| Formula | Symmetry | Case | Functional | Remark | Result |
|---|---|---|---|---|---|
| monoclinic K3CaHP2O8 | C2/m, no. 12 | (1 0 0) face, O-terminated, with K beneath | DFT-r2SCAN | - | filled surface-state position with respect to the VB maximum 0.92 eV; energy of the lowest unoccupied surface state below the CBM 0.76 eV; isotropic surface stress f (tensile positive) 0.0 N/m |
| orthorhombic YSBr | Pmmn, no. 59 | - | r²SCAN+rVV10 | - | E_f -2.3 eV atom⁻¹ |
| ferroelectric lithium tantalate | R3c, no. 161 | Li-on-Ta antisite, in the growth limit that most favours this defect | r²SCAN with HSE06 band edges | - | formation energy with the Fermi level at midgap 2.55 eV |
| monoclinic LaEr3S6 | P21/m, no. 11 | (0 0 1) face, S-terminated, with ErS beneath, from the bulk band edges | DFT-HSE06 | 4f levels left out | EA 3.8 eV |
| tetragonal Cu2MgSiS4 | I-42m, no. 121 | N-on-S substitution | r²SCAN with HSE06 band edges | further charges may be stable | (0/-) CTL above the VBM 0.77 eV; (0/-) CTL below the CBM 2.20 eV |
| BaMgBiF | P4/nmm | Nd on Ba's site, in the growth that favours it most | r²SCAN+rVV10 with HSE06 band edges | - | formation energy with the Fermi level at midgap 0.43 eV |
| orthorhombic Ho3GaS6 | Cmc21, no. 36 | (1 1 0) face, S-terminated, with Ho beneath, from the bulk band edges | DFT-r2SCAN | 4f levels left out | VBM depth below vacuum 6.0 eV |
| monoclinic SrFeTeO6 | C2, no. 5 | - | DFT-r2SCAN | - | E_f -1.8 eV atom⁻¹ |
| tetragonal ordered Mg0.5Zn0.5S | P-4m2, no. 115 | (1 1 2) face, MgZnS2-terminated, with MgZnS2 beneath, from the bulk band edges | DFT-r2SCAN | - | VBM depth below vacuum 6.6 eV |
| tetragonal hafnium silicate | I41/amd, no. 141 | Al-on-Si substitution complexed with a B-on-Si substitution | DFT-HSE06 | the host may rearrange around Al_Si–B_Si(+1); Al_Si–B_Si can rearrange into a lower defect | total magnetic moment in charge state +1 1 μ_B |
| monoclinic CdMn2I6 | C2/m, no. 12 | - | DFT-HSE06 | - | computed band gap of the monolayer 3.34 eV |
| cubic NdFe4Sb12 | Im-3, no. 204 | (1 1 0) face, terminated by a half-occupied layer of Sb, with Fe2Sb2 beneath and, on the other side, terminated by a half-occupied layer of Sb, with Sb beneath | DFT-r2SCAN | - | average surface energy 0.81 J/m²; average isotropic surface stress (positive = tensile) 0.1 N/m |